Calculated properties

## chalcopyrite silver gallium selenide in I-42d, at 1.5 gigapascals
HSE06 hybrid DFT results
calculated VBM–CBM gap: 1.46 eV
measured: AgGaSe2 (I-42d) at ambient pressure: band gap 1.83 eV (direct)

## ZrSe2I2 in C2/m
HSE06+D3(BJ) results
cell volume per atom: 30.2 A^3/atom

## Sn7C in P-43m, +3% shear strain between [001] and [110]
r2SCAN meta-GGA results
remark: without LO-TO splitting
highest-frequency Γ mode without LO–TO splitting: 437 cm-1

## LaTiPd2 in P4/mmm
DFT (PBEsol) results
calculated VBM–CBM gap: 0.00 eV